Calculated properties

r2SCAN meta-GGA gives AgMgVO<sub>4</sub> (I-4, tetragonal) an electronic permittivity of 3.42, an ionic permittivity of 3.41, a refractive index of 1.85, a birefringence of 0.085, a reflectance below the gap of 0.089 and an electronic polarisability of 11.5 Å³ per formula unit.
r2SCAN+rVV10 gives WMoS4 (P-6m2) a highest phonon frequency of 473 cm-1, a highest longitudinal phonon frequency at gamma of 473 cm-1, a mean phonon frequency of 291 cm-1, a Debye temperature of the mean phonon frequency of 557 K, a widest phonon gap of 45 cm-1 and a zero point energy of 54.0 meV/atom.